According to r²SCAN on HSE06 geometries, Ir(Zn) in OZn (charge +2, spin 1/2, about Cs symmetry, nucleus: O with 4 Zn at 1.94 to 1.98 Å, 5.05 Å from the atom with the most spin, mean of 2 alike) (remark: sensitive to the k-mesh; rough, as it's sensitive to the k-mesh; in a test radical the isotropic part was over 25% off the all-electron value) has a Fermi contact hyperfine coupling a_iso of ¹⁷O of -4.86 MHz and an anisotropic ¹⁷O hyperfine coupling constant b (A∥ = a + 2b) of -1.15 MHz.
According to r²SCAN on HSE06 geometries, a nearest-neighbor Zr(Hf)–N(O) pair in m-HfO₂ (charge 0, spin 1/2, on the O site with 3 Hf at a mean 2.08 Å, about C1 symmetry, nucleus: Hf with 6 O at 2.04 to 2.23 Å and 1 N at 2.10 Å, 2.1 Å from the atom with the most spin) (remark: this charge is never the stable one) has a spin density integrated over the atom's Voronoi cell of -0.004 electrons.
According to PBEsol on HSE06 geometries, a nearest-neighbor Sn(Si)–Au(Si) pair in Si (charge +1, spin 1, about C3v symmetry, nucleus: Si with 4 Si at 2.35 to 2.36 Å, 7.72 Å from the atom with the most spin, mean of 6 alike) (remark: the ground state is unsure) has a spin density integrated over the atom's Voronoi cell of 0.015 electrons.
According to PBEsol on r²SCAN geometries, vacancy-assisted Hf migration in CZr in Fm-3m (substitutional on the Zr site, paired with V_Zr) (remark: not checked against measurements; a lower resting form isn't counted) has a solute–vacancy binding enthalpy at 0 K (positive when the pair is bound) of 0.02 eV.
According to r2SCAN, a Zn atom (bonded to 4 O and 1 H; to 4 O without the defect; 1.78 Å from the defect) at interstitial H (charge -1; as H on metal; nearest metals Zn at 1.8 Å, Zn at 1.8 Å, Zn at 2.6 Å, Zn at 2.8 Å and Zn at 2.8 Å) in a-Ga-Zn-O (cation ratio Ga:Zn = 1:5) (remark: not checked against measurements; a learned potential made the glass; usually not the lowest form at this charge; without the cell's charged background, about 0.2 eV higher per unit of positive charge; with the core hole its sign may differ) has an initial-state contribution to the Zn 1s binding energy shift from the average over Zn atoms in the defect-free film of -0.08 eV and an initial-state ΔBE(Zn 1s) vs. the same atom without the defect of -0.08 eV.
At the HSE06-D3(BJ)//r²SCAN+rVV10 with a ωB97M-V cluster correction level, the reaction O-H* + GeCl4 + MeNH2 → O-GeCl3* + MeNH2·HCl (first ligand exchange) on α-cristobalite SiO₂(101) with a single-silanol surface concentration of 4.9 × 10¹⁴ cm⁻² (simulation box cross-sectional area: 1.63 nm2) (remark: not checked against measurements) shows a binding energy of both co-adsorbed molecules before reaction, negative if bound of -1.41 eV, a ΔE from infinitely separated reactants to infinitely separated products of -0.46 eV, a reaction energy ΔE from non-interacting reactants to adsorbed products, desorption not included of -1.94 eV and a desorption energy of the gas-phase product of 1.48 eV.
At the r²SCAN+rVV10 level, the band of the wag of NH2 bonded to Ru and Si (one mode per cell) at the reacting site after the step Ru(dmbd)(CO)3 → Ru(dmbd)(CO)2* + CO (dmbd = 2,3-dimethylbutadiene) on β-Si₃N₄(0001) functionalized with NH₂ at 6.0/nm² and NH at 6.0/nm² (computational cell 1.5 nm² in area) (remark: such values missed their lab check in r2SCAN+rVV10; the product may have lower forms) shows a harmonic frequency of 948 cm^-1.
According to r²SCAN ΔSCF on r²SCAN+rVV10 geometries, a surface Ge atom (bonded to 2 Ge, and to Mo of the adsorbate; 0.1 Å below the adsorbate-free surface's top heavy atom) beside the adsorbed product of the step MoO2Cl* → MoO2* + Cl* (earlier: MoO2Cl2 dissociates at its bond to Cl) on bare Ge(100), with buckled dimers (p(2×2)) (coverage 0.78 per nm²) (remark: its lab check passed, but had no case like this; a 3p hole stands in for the 3d one; the product may have lower forms) has a Ge 3d5/2 binding energy (referenced to the vacuum level of the adsorbate-free surface, calibrated to one measured line) of 33.73 eV, a Ge 3d5/2 chemical shift referenced to the substrate's own Ge 3d5/2 line of -0.07 eV, an initial-state contribution to the substrate-referenced germanium 3d5/2 binding-energy shift of -0.09 eV and a core-hole screening contribution to the Ge 3d5/2 BE shift relative to the substrate signal of 0.02 eV.
At the ωB97M-V/SMD//B3LYP-D4 level, the Si-Si bond rupture of SiHF-Si under attack by HF₂⁻ (with NH₄⁺) in aqueous solution, on an edge of a ten-atom cage of silicon with H caps, as on a (100) face (cluster model) (associative mechanism, 3 additional explicit waters, preformed etchant complex at 1 mol/L) (remark: this method missed its lab check) shows a ΔGRC relative to isolated reactants (T = 25 °C) of 21.6 kJ mol⁻¹, a G_rel of the Si–F bond-forming, H-transfer transition state TS1 (25 °C, zero at separated reactants) of 25.5 kJ mol⁻¹, a Gibbs free energy of the first intermediate (adduct) relative to the separated reactants at 25 °C of 12.4 kJ mol⁻¹, a relative Gibbs energy ΔG of INT2 (bond cleaved, incoming group bound to the central atom, 25 °C, separated reactants as zero) of 53.7 kJ mol⁻¹, a Gibbs energy at 25 °C of the third activated complex (formation of the Si–O bond and transfer of hydrogen) taking the separated reactants as zero of 59.2 kJ mol⁻¹ and a Gibbs free energy of the product complex relative to the separated reactants at 25 °C of -93.6 kJ mol⁻¹.
According to r²SCAN+rVV10, H-terminated 4H-SiC(000-1) (one H per top C atom) after adsorption of 2.0 HCl per nm² (periodic surface cell, 0.98 nm² in area) (remark: a rebuilt layer, which a real surface needn't reach; on the hexagonally stacked one of this polytype's two terraces) has a broken backbonds per supercell of 2.
According to HSE06, a nearest-neighbor P(Ge)–Hf(Ge) pair in quartz-type GeO₂ (charge 0, spin 1/2, about C1 symmetry, nucleus: P with 4 O at 1.53 to 1.56 Å, part of the defect, 3.55 Å from the atom with the most spin) (remark: this charge is never the stable one; the isotropic part lacks core polarization) has a smallest-magnitude principal value of the ³¹P hyperfine tensor of -2.57 MHz, an intermediate-magnitude principal value of the ³¹P hyperfine tensor of -5.98 MHz and a strongest principal phosphorus-31 hyperfine coupling of -7.56 MHz.
At the harmonic transition-state theory on rev-vdW-DF2 level, the reaction CH3CH(CH3)OH* → CH3CH(CH2)OH* + H* on Mo(110) precovered with 1.1 PhMe per nm² (1.75 nm² cell) (remark: this method missed its lab check on clean surfaces' barriers; may be too fast, as any rise to the separated fragments isn't counted) shows a log10(kf/s⁻¹) at 200 °C of 5.6, a log10(kf/s⁻¹) at 300 °C of 6.7 and a log10(kf/s⁻¹) at 400 °C of 7.6.
At the HISS + one-dimensional multiphonon theory with HSE06 coupling level, Mo on Ti's site in rutile TiO2 in P42/mnm (net spin 0 μB at charge +2 and 1 μB at charge +1) (remark: depends on the cell's size; the host also self-traps holes; other routes probably dominate; depends on where the coupling is taken; such values missed their lab check badly, and real capture can be far faster) shows a direct non-radiative multiphonon capture cross-section for holes at 300 K, defect initially in charge state +1 of 7.9e-22 cm².
At the r²SCAN + transition-state theory with a kT/h prefactor level, a regular C-C bond near the interface of SiO₂ with the (0001) and (000-1) faces of 4H-SiC (model 4) (1.1 Å into the 4H-SiC from interface 1, the Si face, (0001), of 4H-SiC against SiO2, total charge 0, reaction: C-C + H2S → C-SH + H-C) (remark: one path at one site in one model; an end point may not be fully relaxed; more than one step, with one saddle converged; not checked against measurements) shows an order of magnitude, log10(k/s⁻¹), of the forward rate with zero-point vibrational energy correction at 125 °C of -24.7 and an order of magnitude, log10(k/s⁻¹), of the forward rate with zero-point vibrational energy correction at 400 °C of -9.1.
At the HSE06 level, an O vacancy with added N near the interface of orthorhombic HfO2(100) on amorphous SiO2 (0.7 Å into the orthorhombic HfO2 from interface 1) (remark: one site in one model; a metastable level; the defect moves or rebonds away from this site; includes a wider rearrangement of the stack; a nearby site is lower; a lower state of another sort isn't counted; this method missed its lab check) shows a trap level Et(+4/+3) referenced to EV of orthorhombic HfO₂ of 1.43 eV.
According to r2SCAN, OH-decorated Si dangling bond with three Si back-bonds near the Si₂N₂O/Si(001) interface (1.0 Å from interface 2 on the Si side) (remark: one site in one model; the site was built around H, so may be tight; a lower structure may be missing; its depth differs with its charge; not checked against measurements) has a free-radical OH binding energy (positive for binding), total charge 0 unchanged of 4.33 eV, an OH dissociation energy to the free OH radical, Fermi level at the valence-band edge of silicon of 4.33 eV, an energy released on binding a free OH radical, Fermi level at the middle of the Si band gap of 4.33 eV and an OH binding energy vs. the free radical, positive when bound, EF at the Si CBM of 4.24 eV.
According to r2SCAN, wurtzite CdSe (P63mc) with In on 6.25% of the Cd sites (1.1×10²¹ cm⁻³) (periodic array of neutral dopants, at the undoped r2SCAN+rVV10 lattice) (remark: not checked against measurements) has a Δ_SOC(EF − EC) for the undoped host with rigid bands at the same electron concentration n of 0.001 eV.
At the PBEsol on HSE06 geometries level, Li(Al) in AlN (charge +1, spin 3/2, about C3v symmetry, nucleus: Al with 4 N at 1.87 to 1.91 Å, 3.14 Å from the atom with the most spin, mean of 3 alike) (remark: the isotropic part lacks core polarization) shows a ²⁷Al isotropic hyperfine coupling constant of -3.02 MHz and a ²⁷Al anisotropic hyperfine constant b (A∥ = a + 2b) of 0.46 MHz.
At the r²SCAN+rVV10 level, a RhAl(110)/Pca2_1-ZrO₂(001)/RhAl(110) heterostructure under short-circuit boundary conditions (8 cation planes thick, CsCl-type RhAl strained to fit the film, abrupt single-domain model, polarization counted from cubic fluorite, polarized from bottom to top, with one O moved from the film's outermost layer into the electrode at the top interface, one per 80 Å², neutral cell, planes counted from the interface that the polarization points away from) (remark: not checked against measurements; an electrode reconstructed; the defect may be spread over several sites) shows a polar cation–anion off-centring along the film normal in cation layer 2 of 0.30 Å, a polar cation–anion off-centring along the film normal in cation layer 3 of 0.31 Å, a polar cation–anion off-centring along the film normal in cation layer 4 of 0.31 Å, a polar cation–anion off-centring along the film normal in cation layer 5 of 0.32 Å, a polar cation–anion off-centring along the film normal in cation layer 6 of 0.32 Å and a polar cation–anion off-centring along the film normal in cation layer 7 of 0.33 Å.
At the ωB97X-D3(BJ) level, NbHF₄ + H₂ → NbH₂F₃ + HF (gas-phase protonolysis) shows a reaction entropy change ΔS at 298 K and a pressure of 1 bar of 23.1 J/(mol K) and a reaction zero-point energy change ΔE_ZPE of 11.2 kJ mol⁻¹.
According to HSE06, a nearest-neighbor v(Ga)–Sc(Ga) pair in GaN (charge -1, spin 1, about Cs symmetry, nucleus: N with 2 Ga at 1.85 Å and 1 Sc at 1.97 Å, 3.4 Å from the atom with the most spin) has an isotropic part of the nitrogen-14 hyperfine tensor of 4.07 MHz, an axial part b of the ¹⁴N hyperfine interaction (A∥ = a_iso + 2b) of 1.81 MHz, a quadrupolar coupling constant CQ for nitrogen-14 of 1.81 MHz, an asymmetry parameter η of 0.80, a spin density integrated over the atom's Voronoi cell of 0.075 electrons and a s-orbital spin population in the atom's PAW sphere of 0.004 electrons.
At the r²SCAN with half a core hole level, an O atom (neighbours Zn at 1.96 Å (which has 4 O), In at 2.13 Å (5 O), In at 2.17 Å (6 O), In at 2.22 Å (5 O)) in amorphous multicomponent oxide with In, Ga and Zn cations in a mole ratio of 5:1:6 (defect-free, melt-quenched sample 7, broadened by 1 eV, energy scale aligned to the experimental peak of ZnO) (remark: not checked against measurements; a learned potential made the glass) shows an O K-edge σ_abs at peak 1 of 3 of 1.27 Mb, a σ_abs at O K-edge peak 2 of 3 of 0.75 Mb and an O K-edge XANES peak cross-section (peak 3 of 3) of 0.71 Mb.
At the r2SCAN level, ordered Ge-for-Cu substitution (1 per 16 Cu sites) in Cu in Fm-3m (charge-neutral Cu₁₅Ge supercell (Im-3m) under uniaxial tensile stress along [110]) shows an ε_trans along [001] at ε_axial = +1% of -0.8 %, an ε_trans along [001] at ε_axial = +2.5% of -2.2 %, an ε_trans along [001] at ε_axial = +5% of -4.5 %, an ε_trans along [001] at ε_axial = +6.2% of -5.8 %, an ε_trans along [001] at ε_axial = +7.5% of -7.2 % and an ε_trans along [001] at ε_axial = +8.1% of -7.9 %.
According to r²SCAN+rVV10//rev-vdW-DF2, the reaction SiH3N(CH3)2* → N(CH3)2* + SiH3* on Ni-terminated δ-Ni2Si(100) (axes b < a < c) precovered with 2.9 PF3 per nm² (slab area 1.05 × 10⁻¹⁴ cm² per cell) (remark: the same calculation in rev-vdW-DF2 missed its lab check on clean surfaces' barriers; the layer rearranges into a higher form than its reference, and a lower one may exist; an adsorbed state may be short-lived; it may split as it lands) has an activation energy (Ea) relative to the adsorbed reactant state of 0.75 eV.
According to rev-vdW-DF2, solid Ho(bipy)(hfac)3 (molecular crystal in P21/c with Z = 8 in the primitive cell, ordered approximant of a disordered structure) has an average length of the Ho–O bonds of 2.328 Å, an average length of the Ho–N bonds of 2.490 Å, a minimum intermolecular F–H distance of 2.30 Å, an intermolecular d_min(F···F) of 2.66 Å, a minimum intermolecular F–C distance of 2.98 Å and a minimum intermolecular Ho–C distance of 4.32 Å.
At the rev-vdW-DF2 level, the reaction Al(Me-amd)I* → AlI* + Me-amd* on Al-terminated Ni2Al3(10-11) (Me-amd: N,N'-dimethylacetamidinate) (remark: this method puts whole depositions too far uphill) shows a ΔEr (each adsorbed species calculated separately) of 0.05 eV.
At the ωB97X-D3(BJ) level, the abstraction reaction Ta(CH₃O)₅ + F → Ta(CH₃O)₄(HCHO) + HF in the gas phase shows a reaction entropy change ΔS at 298 K and a pressure of 1 bar of 22.6 J/(mol K) and a reaction zero-point energy change ΔE_ZPE of -13.7 kJ mol⁻¹.
At the PBEsol on rescaled r²SCAN geometries level, a freestanding (110) thin film (t = 1.01 nm) of AlNb₃ in Pm-3n (11 atomic layers thick, Nb surface and Al subsurface layers on each side, 0.92 Å apart before relaxation) (remark: functionals differ widely on its moments) shows a Fermi-level DOS per atom of 1.45 states/(eV atom).
According to HSE06, Fᵢ in ordered Ga₀.₅Al₀.₅Sb in P-4m2 (ordered phase of the alloy) (remark: a charge may not be stable; a lower state may be missing; a further charge may be stable; this method missed its lab check) has a highest stable defect charge state of 1 e and a lowest value of q among the stable charge states of -1 e.
At the LAK on r²SCAN geometries level, an O atom (bonded to 3 In; 3.16 Å from the defect) at an O vacancy with one H 2.6 Å away (charge -1; as H on metal; the missing O was bonded to 2 In and 2 Zn; the metals nearest to the vacant site are Zn at 1.6 Å, In at 1.9 Å, In at 2.1 Å, Zn at 2.5 Å and Zn at 3.5 Å) in amorphous In-Ga-Zn oxide (In:Ga:Zn = 2:1:1) (remark: such values missed their lab check; a learned potential made the glass; metals trap two of the electrons, and in HSE06 such forms are almost never as stable as charge +1) shows a ¹⁷O NMR quadrupolar coupling parameter C_Q of 4.37 MHz.
At the DD-RSH-CAM level, Fe(Al) in ordered Ga₀.₇₅Al₀.₂₅P in P-43m (ordered phase of the alloy) (remark: less sure for a partly filled d or f shell; this method missed its lab check) shows an ε(0/-1) − Ev of 0.96 eV and an Ec − ε(0/-1) of 1.41 eV.
At the ωB97M-V//ωB97X-D3(BJ) level, the gas-phase formation of CuH and GeH₃Cl from CuCl and GeH₄ via ligand exchange shows a quantum tunnelling correction factor at 100 °C from the Eckart model for the highest transition state of 1, a quantum tunnelling correction factor at 200 °C from the Eckart model for the highest transition state of 1, a quantum tunnelling correction factor at 300 °C from the Eckart model for the highest transition state of 1 and a quantum tunnelling correction factor at 400 °C from the Eckart model for the highest transition state of 1.